Simulation summary

Task: estimate the r2SCAN meta-GGA result for C on Si's site with added H near the interface of nitrided SiO2 on the polar faces of 4H-SiC (3.2 Å into 4H-SiC from interface 1, Si face (0001) of 4H-SiC against nitrided SiO2) (remark: one site in one model; the passivant doesn't stay bonded at the defect; this method missed its lab check).
Answer: carbon-hydrogen bond length, charge state +1 1.108 Å, carbon–hydrogen harmonic stretching wavenumber, charge state +1 2847 1/cm, anharmonic C-H stretch LVM frequency, charge state +1 2670 1/cm, harmonic C-D stretch wavenumber at charge state +1 2090 1/cm and anharmonic C-D LVM wavenumber, q = +1 1996 1/cm